1. K₁₅Ga₁₅O₂₈NH₂F₃ (P1, no. 1): HSE calculated least direct gap 4.29 eV, calculated band gap with spin-orbit coupling 4.29 eV, density 3.61 g/cm³, energy above competing phases 28 meV/atom
2. GdCsF₄ (Cmcm, no. 63): r²SCAN volume 23.2 Å³ per atom
3. LaCu2Al10 (Fmmm), (113) surface: r²SCAN surface energy 1.01 J/m²
4. InYSe₂ (R3̄m, no. 166): HSE06+D3 calculated band gap 0.96 eV
5. FeCu₇Bi₂₄O₄₈ (C2, no. 5): r²SCAN+U density 8.50 g/cm³
6. CdHoRbSe₃ (Cmcm, no. 63): HSE (remark: 4f levels left out) calculated least direct gap 3.01 eV
7. Li2Be7Nb2O11 (P3m1): HSE calculated band gap 2.74 eV
8. Ca₉As₂S₆ (P3̄1m, no. 162): r²SCAN net moment 0.00 μB per atom